Relaxed structures from a DFT study of C2H5 adsorbed on Mo(110) precovered with 5.3 Br per nm²

They can include metastable forms and reference structures, such as a clean host or a free molecule. Learned potentials proposed many of the starting structures, and made any amorphous part.

A slab (Br6C2H5Mo64), relaxed in rev-vdW-DF2 with the first 32 atoms held:
77
Lattice="10.9074 0 0 -3.6358 10.2836 0 0 0 25" pbc="T T F"
Mo 0 0 6
Mo 2.727 0 6
Mo 5.454 0 6
Mo 8.181 0 6
Mo -0.909 2.571 6
Mo 1.818 2.571 6
Mo 4.545 2.571 6
Mo 7.272 2.571 6
Mo -1.818 5.142 6
Mo 0.909 5.142 6
Mo 3.636 5.142 6
Mo 6.363 5.142 6
Mo -2.727 7.713 6
Mo 0 7.713 6
Mo 2.727 7.713 6
Mo 5.454 7.713 6
Mo 0.909 1.285 8.226
Mo 3.636 1.285 8.226
Mo 6.363 1.285 8.226
Mo 9.089 1.285 8.226
Mo 0 3.856 8.226
Mo 2.727 3.856 8.226
Mo 5.454 3.856 8.226
Mo 8.181 3.856 8.226
Mo -0.909 6.427 8.226
Mo 1.818 6.427 8.226
Mo 4.545 6.427 8.226
Mo 7.272 6.427 8.226
Mo -1.818 8.998 8.226
Mo 0.909 8.998 8.226
Mo 3.636 8.998 8.226
Mo 6.363 8.998 8.226
Mo 10.897 0.006 10.45
Mo 1.828 2.561 10.421
Mo 6.362 5.16 10.437
Mo -0.012 7.722 10.441
Mo 5.469 7.705 10.444
Mo -0.905 10.277 10.448
Mo 5.456 0.006 10.497
Mo 8.18 0.009 10.492
Mo 4.546 2.569 10.459
Mo 7.265 2.564 10.456
Mo 9.994 2.566 10.488
Mo 0.9 5.138 10.485
Mo 3.629 5.139 10.474
Mo 9.087 5.137 10.459
Mo -2.719 7.709 10.462
Mo 2.726 7.714 10.472
Mo -1.822 9.012 12.549
Mo 0.916 1.26 12.636
Mo 3.547 1.358 12.588
Mo 0.087 3.805 12.593
Mo 5.516 3.821 12.559
Mo 8.168 3.903 12.617
Mo 7.272 6.427 12.567
Mo 1.762 6.48 12.576
Mo 3.694 8.928 12.578
Mo 6.339 1.249 12.708
Mo 9.083 1.277 12.681
Mo 2.704 3.89 12.69
Mo -0.913 6.428 12.712
Mo 4.542 6.428 12.727
Mo 0.918 8.991 12.716
Mo 6.37 9.014 12.682
C 10.349 0.527 14.423
H 8.454 1.751 14.625
H 0.463 0.96 14.683
Br 4.793 2.469 14.731
Br -1.211 4.625 14.742
Br 2.821 5.611 14.793
Br 6.194 7.134 14.828
Br -0.788 8.251 14.794
Br 2.6 9.605 14.811
H 6.804 9.75 14.759
C 9.271 1.222 15.241
H 8.702 0.508 15.851
H 9.672 2.034 15.862

A slab (Br6C2H5Mo64), relaxed in rev-vdW-DF2 with the first 32 atoms held:
77
Lattice="10.9074 0 0 -3.6358 10.2836 0 0 0 25" pbc="T T F"
Mo 0 0 6
Mo 2.727 0 6
Mo 5.454 0 6
Mo 8.181 0 6
Mo -0.909 2.571 6
Mo 1.818 2.571 6
Mo 4.545 2.571 6
Mo 7.272 2.571 6
Mo -1.818 5.142 6
Mo 0.909 5.142 6
Mo 3.636 5.142 6
Mo 6.363 5.142 6
Mo -2.727 7.713 6
Mo 0 7.713 6
Mo 2.727 7.713 6
Mo 5.454 7.713 6
Mo 0.909 1.285 8.226
Mo 3.636 1.285 8.226
Mo 6.363 1.285 8.226
Mo 9.089 1.285 8.226
Mo 0 3.856 8.226
Mo 2.727 3.856 8.226
Mo 5.454 3.856 8.226
Mo 8.181 3.856 8.226
Mo -0.909 6.427 8.226
Mo 1.818 6.427 8.226
Mo 4.545 6.427 8.226
Mo 7.272 6.427 8.226
Mo -1.818 8.998 8.226
Mo 0.909 8.998 8.226
Mo 3.636 8.998 8.226
Mo 6.363 8.998 8.226
Mo -1.816 5.151 10.443
Mo 8.175 7.696 10.436
Mo 7.269 10.271 10.443
Mo 8.182 0.007 10.454
Mo -0.912 2.58 10.453
Mo 1.814 2.562 10.451
Mo 4.548 2.596 10.472
Mo 7.267 2.58 10.472
Mo 0.915 5.129 10.451
Mo 3.647 5.134 10.475
Mo 6.374 5.135 10.503
Mo 0.014 7.724 10.467
Mo 2.716 7.72 10.476
Mo 5.458 7.724 10.462
Mo -0.904 10.277 10.454
Mo 1.816 10.26 10.464
Mo 0.911 1.322 12.594
Mo 3.648 1.253 12.578
Mo 6.356 1.299 12.585
Mo 9.101 1.256 12.592
Mo -0.038 3.876 12.595
Mo -0.901 6.385 12.6
Mo 4.575 6.379 12.565
Mo 1.751 6.454 12.601
Mo 6.454 8.968 12.594
Mo -1.832 9.056 12.584
Mo 2.741 3.84 12.705
Mo 5.447 3.831 12.722
Mo 8.227 3.835 12.683
Mo 7.3 6.449 12.695
Mo 0.909 9.007 12.719
Mo 3.623 9.017 12.689
C 8.594 5.785 14.451
H 6.636 6.934 14.582
H -1.301 6.234 14.696
Br 6.833 2.713 14.79
Br 1.046 2.947 14.768
H 8.69 4.735 14.805
Br 4.12 4.912 14.79
Br 2.22 7.942 14.797
Br 5.336 9.896 14.762
Br -0.593 10.012 14.763
C 7.498 6.508 15.222
H 7.868 7.399 15.747
H 6.973 5.835 15.915

A slab (Br6C2H5Mo64), relaxed in rev-vdW-DF2 with the first 32 atoms held:
77
Lattice="10.9074 0 0 -3.6358 10.2836 0 0 0 25" pbc="T T F"
Mo 0 0 6
Mo 2.727 0 6
Mo 5.454 0 6
Mo 8.181 0 6
Mo -0.909 2.571 6
Mo 1.818 2.571 6
Mo 4.545 2.571 6
Mo 7.272 2.571 6
Mo -1.818 5.142 6
Mo 0.909 5.142 6
Mo 3.636 5.142 6
Mo 6.363 5.142 6
Mo -2.727 7.713 6
Mo 0 7.713 6
Mo 2.727 7.713 6
Mo 5.454 7.713 6
Mo 0.909 1.285 8.226
Mo 3.636 1.285 8.226
Mo 6.363 1.285 8.226
Mo 9.089 1.285 8.226
Mo 0 3.856 8.226
Mo 2.727 3.856 8.226
Mo 5.454 3.856 8.226
Mo 8.181 3.856 8.226
Mo -0.909 6.427 8.226
Mo 1.818 6.427 8.226
Mo 4.545 6.427 8.226
Mo 7.272 6.427 8.226
Mo -1.818 8.998 8.226
Mo 0.909 8.998 8.226
Mo 3.636 8.998 8.226
Mo 6.363 8.998 8.226
Mo 4.561 2.568 10.45
Mo 9.983 2.58 10.442
Mo 9.083 5.129 10.45
Mo -2.709 7.698 10.444
Mo 2.71 7.728 10.419
Mo 5.448 0.009 10.456
Mo 1.822 2.572 10.475
Mo 7.273 2.566 10.468
Mo 0.914 5.147 10.466
Mo 3.64 5.145 10.482
Mo 6.365 5.147 10.454
Mo 0 7.717 10.464
Mo 5.462 7.712 10.482
Mo -3.634 10.277 10.485
Mo -0.912 10.277 10.502
Mo 4.543 10.279 10.459
Mo 8.167 3.854 12.549
Mo -0.936 6.455 12.541
Mo 6.371 1.272 12.573
Mo 0.85 1.361 12.558
Mo 2.788 3.807 12.58
Mo 4.491 6.489 12.559
Mo 1 8.915 12.588
Mo 6.475 8.949 12.598
Mo 3.631 1.316 12.741
Mo 9.076 1.274 12.714
Mo 5.459 3.849 12.695
Mo 0.008 3.875 12.724
Mo 1.851 6.389 12.68
Mo 7.231 6.396 12.718
Mo 3.608 9.037 12.655
Mo -1.836 9.017 12.756
C 5.699 5.745 14.404
H 7.931 6.225 14.609
H 5.419 4.707 14.722
H 4.814 6.366 14.73
Br -0.283 7.829 14.734
Br 1.886 0.643 14.8
Br 5.331 1.997 14.839
Br 9.259 3.089 14.793
Br 1.726 4.684 14.803
Br 5.155 9.67 14.766
C 6.933 6.177 15.195
H 6.814 7.165 15.656
H 7.202 5.43 15.958

A slab (Br6C2H5Mo64), relaxed in rev-vdW-DF2 with the first 32 atoms held:
77
Lattice="10.9074 0 0 -3.6358 10.2836 0 0 0 25" pbc="T T F"
Mo 0 0 6
Mo 2.727 0 6
Mo 5.454 0 6
Mo 8.181 0 6
Mo -0.909 2.571 6
Mo 1.818 2.571 6
Mo 4.545 2.571 6
Mo 7.272 2.571 6
Mo -1.818 5.142 6
Mo 0.909 5.142 6
Mo 3.636 5.142 6
Mo 6.363 5.142 6
Mo -2.727 7.713 6
Mo 0 7.713 6
Mo 2.727 7.713 6
Mo 5.454 7.713 6
Mo 0.909 1.285 8.226
Mo 3.636 1.285 8.226
Mo 6.363 1.285 8.226
Mo 9.089 1.285 8.226
Mo 0 3.856 8.226
Mo 2.727 3.856 8.226
Mo 5.454 3.856 8.226
Mo 8.181 3.856 8.226
Mo -0.909 6.427 8.226
Mo 1.818 6.427 8.226
Mo 4.545 6.427 8.226
Mo 7.272 6.427 8.226
Mo -1.818 8.998 8.226
Mo 0.909 8.998 8.226
Mo 3.636 8.998 8.226
Mo 6.363 8.998 8.226
Mo 10.901 0.008 10.449
Mo 1.836 2.567 10.433
Mo 7.273 2.571 10.444
Mo -0.018 7.724 10.435
Mo 5.466 7.706 10.45
Mo -0.908 10.269 10.434
Mo 5.455 0.003 10.466
Mo 8.191 0.001 10.484
Mo -0.908 2.568 10.489
Mo 4.542 2.576 10.463
Mo 0.905 5.135 10.486
Mo 3.628 5.138 10.502
Mo 6.354 5.149 10.455
Mo 9.088 5.138 10.458
Mo 2.728 7.718 10.471
Mo 8.181 7.705 10.463
Mo -1.82 9.01 12.54
Mo 6.369 1.231 12.617
Mo 0.915 1.26 12.63
Mo 3.568 1.328 12.57
Mo 0.103 3.809 12.598
Mo 5.53 3.774 12.603
Mo 8.149 3.903 12.625
Mo 7.276 6.419 12.578
Mo 1.757 6.502 12.554
Mo 3.692 8.947 12.596
Mo 9.104 1.275 12.679
Mo -0.923 6.427 12.706
Mo 4.54 6.454 12.731
Mo 0.913 9.027 12.708
Mo 6.359 9.014 12.686
Mo 2.71 3.884 12.77
C 10.36 0.529 14.427
H 8.473 1.767 14.615
H 0.474 0.96 14.685
Br 4.237 2.706 14.745
Br -1.207 4.628 14.739
Br 2.774 5.792 14.802
Br 6.212 7.14 14.835
Br -0.762 8.252 14.783
Br 2.548 9.805 14.785
H 6.809 9.754 14.767
C 9.283 1.235 15.235
H 8.707 0.528 15.847
H 9.686 2.048 15.855

A slab (Br6C2H5Mo64), relaxed in rev-vdW-DF2 with the first 32 atoms held:
77
Lattice="10.9074 0 0 -3.6358 10.2836 0 0 0 25" pbc="T T F"
Mo 0 0 6
Mo 2.727 0 6
Mo 5.454 0 6
Mo 8.181 0 6
Mo -0.909 2.571 6
Mo 1.818 2.571 6
Mo 4.545 2.571 6
Mo 7.272 2.571 6
Mo -1.818 5.142 6
Mo 0.909 5.142 6
Mo 3.636 5.142 6
Mo 6.363 5.142 6
Mo -2.727 7.713 6
Mo 0 7.713 6
Mo 2.727 7.713 6
Mo 5.454 7.713 6
Mo 0.909 1.285 8.226
Mo 3.636 1.285 8.226
Mo 6.363 1.285 8.226
Mo 9.089 1.285 8.226
Mo 0 3.856 8.226
Mo 2.727 3.856 8.226
Mo 5.454 3.856 8.226
Mo 8.181 3.856 8.226
Mo -0.909 6.427 8.226
Mo 1.818 6.427 8.226
Mo 4.545 6.427 8.226
Mo 7.272 6.427 8.226
Mo -1.818 8.998 8.226
Mo 0.909 8.998 8.226
Mo 3.636 8.998 8.226
Mo 6.363 8.998 8.226
Mo 5.428 0.009 10.425
Mo 4.546 2.591 10.435
Mo 3.651 5.132 10.449
Mo 9.072 5.161 10.436
Mo -3.621 10.271 10.418
Mo -0.901 2.563 10.475
Mo 1.816 2.564 10.472
Mo 7.264 2.575 10.453
Mo 0.901 5.147 10.476
Mo 6.346 5.148 10.451
Mo 0.011 7.719 10.504
Mo 2.73 7.72 10.487
Mo 5.461 7.711 10.47
Mo 8.186 7.692 10.467
Mo -0.912 10.278 10.463
Mo 4.543 10.282 10.481
Mo 1.866 6.367 12.55
Mo 9.177 1.226 12.588
Mo 3.715 1.258 12.551
Mo 6.343 1.308 12.642
Mo 8.14 3.809 12.595
Mo -0.091 3.939 12.573
Mo 5.446 3.865 12.567
Mo 7.315 6.394 12.631
Mo 6.385 8.982 12.648
Mo -1.907 9.077 12.58
Mo 3.515 9.068 12.59
Mo 0.881 1.328 12.685
Mo 2.709 3.844 12.714
Mo 4.574 6.442 12.715
Mo -0.995 6.406 12.838
Mo 0.911 8.955 12.769
H 7.426 5.857 14.615
Br 7.878 2.125 14.731
C 8.479 6.305 14.688
Br 4.822 8.324 14.741
Br -0.617 10.217 14.714
Br 0.996 3.047 14.776
Br 4.355 4.636 14.801
Br 0.849 7.063 14.807
H -1.888 5.422 15.085
H 7.899 8.302 15.394
C -2.513 7.391 15.764
H -1.516 7.678 16.125
H 7.818 7.033 16.636

A slab (Br6Mo64), relaxed in rev-vdW-DF2 with the first 32 atoms held:
70
Lattice="10.9074 0 0 -3.6358 10.2836 0 0 0 25" pbc="T T F"
Mo 0 0 6
Mo 2.727 0 6
Mo 5.454 0 6
Mo 8.181 0 6
Mo -0.909 2.571 6
Mo 1.818 2.571 6
Mo 4.545 2.571 6
Mo 7.272 2.571 6
Mo -1.818 5.142 6
Mo 0.909 5.142 6
Mo 3.636 5.142 6
Mo 6.363 5.142 6
Mo -2.727 7.713 6
Mo 0 7.713 6
Mo 2.727 7.713 6
Mo 5.454 7.713 6
Mo 0.909 1.285 8.226
Mo 3.636 1.285 8.226
Mo 6.363 1.285 8.226
Mo 9.089 1.285 8.226
Mo 0 3.856 8.226
Mo 2.727 3.856 8.226
Mo 5.454 3.856 8.226
Mo 8.181 3.856 8.226
Mo -0.909 6.427 8.226
Mo 1.818 6.427 8.226
Mo 4.545 6.427 8.226
Mo 7.272 6.427 8.226
Mo -1.818 8.998 8.226
Mo 0.909 8.998 8.226
Mo 3.636 8.998 8.226
Mo 6.363 8.998 8.226
Mo 9.977 2.577 10.447
Mo 9.097 5.111 10.446
Mo 6.371 5.156 10.425
Mo -2.719 7.698 10.444
Mo 2.71 7.727 10.434
Mo 5.449 0.009 10.457
Mo 1.817 2.574 10.471
Mo 4.559 2.575 10.452
Mo 7.276 2.567 10.476
Mo 0.915 5.144 10.466
Mo 3.64 5.155 10.469
Mo -0.002 7.717 10.466
Mo 5.445 7.72 10.475
Mo -0.912 10.275 10.502
Mo 4.541 10.276 10.466
Mo 7.269 10.275 10.489
Mo 6.366 1.256 12.589
Mo 0.845 1.363 12.555
Mo 2.77 3.829 12.583
Mo 5.427 3.868 12.649
Mo 8.12 3.912 12.571
Mo 4.558 6.413 12.561
Mo 7.269 6.439 12.601
Mo -0.943 6.465 12.551
Mo 0.996 8.914 12.616
Mo 6.469 8.915 12.62
Mo 3.628 1.297 12.717
Mo 9.066 1.277 12.716
Mo 0.008 3.871 12.725
Mo 1.843 6.387 12.657
Mo 3.588 9.033 12.651
Mo -1.833 9.026 12.779
Br -0.317 7.84 14.739
Br 5.142 9.667 14.748
Br 1.922 0.656 14.781
Br 5.302 2.247 14.776
Br 9.252 3.086 14.757
Br 1.693 4.696 14.795
